Mg8Au2Al in Imm2 by r2SCAN meta-GGA => L* 89, a* value -2, yellowness (b*) -1, C* 2